With DD-RSH-CAM, we obtain for interstitial Cu in zinc-blende GaSb (space group F-43m) (remark: the guest may have taken a host atom's site) a Cu–Ga nearest-neighbour bond length for charge -1 of 2.44 Å.